Calculated properties

| formula | symmetry | system | theory | remark | result |
|---|---|---|---|---|---|
| Ta2N | P-31m | Fe migration by the interstitial mechanism | RPBE on r2SCAN geometries | not checked against measurements | activation energy for migration within the (001) plane 1.50 eV; upper-bound activation energy for migration in three dimensions 1.93 eV; formation energy of the highest transition state for Fe migration, referenced to bulk Fe 5.81 eV |
| decomposition of CoH(PF3)4* to Co(PF3)4* + H* over Co/Si-terminated CoSi(100) in the presence of coadsorbed CH3 (5.1 nm⁻²) | - | slab cell with a surface area of 1.56 nm² | rev-vdW-DF2 | the barrier may be too high, as the path starts above the reactants' lowest state | stretched Co-H bond length in the TS geometry (bond breaking) 2.10 Å; ν_imag of the transition state (magnitude, slab frozen) 46 cm-1; net atomic Bader charges summed over the adsorbate in the transition state -0.60 e; ΔZPE‡ (forward) -0.13 eV |